First-principles data

| compound | symmetry | method | bulk elastic modulus [GPa] |
|---|---|---|---|
| cubic perovskite ZnAgF₃ | - | DFT (r2SCAN) | 99 |
| AuCaSr₂Ba | P4/mmm | DFT (r2SCAN) | 20 |